Calculations on gallium replacing indium (Ga_In) in zinc-blende InP (neutral) with PBEsol (partly with r2SCAN force constants) + T-matrix and Boltzmann transport (remark: the same calculation in r2SCAN missed its lab check) yield a critical defect density n_c for a 10% loss of lattice thermal conductivity (LTC) at 300 K of 1.4e+19 per cm³ and a critical defect density n_c for a 50% loss of lattice thermal conductivity (LTC) at 300 K of 2.3e+20 per cm³. Calculations on the CH3CH2CH3 adsorbate on Ni(111) with rev-vdW-DF2 (remark: this method missed its lab check on binding energies) yield a ΔG of adsorption at 200 °C and a pressure of 10 Pa, harmonic adsorbate model of 0.71 eV, a ΔG of adsorption at 300 °C and a pressure of 10 Pa, harmonic adsorbate model of 0.93 eV and a ΔG of adsorption at 400 °C and a pressure of 10 Pa, harmonic adsorbate model of 1.14 eV. Calculations on the reaction HfCl3* + F* → Hf vacancy + HfFCl3(g) at a top Hf atom (originally bonded to 6 F) on non-crystalline HfF4 (1.39 nm² cell) with rev-vdW-DF2//r2SCAN+rVV10 (remark: not checked against measurements; a state may be metastable; one site of one small amorphous model) yield a desorption energy (E_des) of the etch product of 1.97 eV. With RPBE-D3//r2SCAN+rVV10, we obtain for [AlMe2(OiPr)]2 adsorbed on α-cristobalite SiO2(101) with 4.9 single silanols per nm² (coverage 0.61 per nm², intact) (remark: the same calculation in r2SCAN+rVV10 missed its lab check) an adsorption energy, negative when adsorption is favourable of -0.85 eV.